Simulation summary

Within PBEsol on rescaled r²SCAN geometries, the H_i–P_Mo defect pair in Mo in Im3̄m, cubic (108-site supercell, 3.63 Å apart, sharing 1 host neighbour, H beside 4 Mo) (remark: not checked against measurements) is found to have a binding energy E_b (positive values indicate an attractive interaction) of 0.026 eV. Within HSE, interstitial H near the interface of nitrided SiO2 on Si0.75Ge0.25(110) strained to Si (9.5 Å into the Si0.75Ge0.25 from interface 1, bonded to 2 Si at charge +1, bonded to 1 Si at charge -1) (remark: one site in one model; this method missed its lab check; includes rebonding) is found to have a total mass-weighted displacement, +1/-1 of 5.9 amu^½ Å.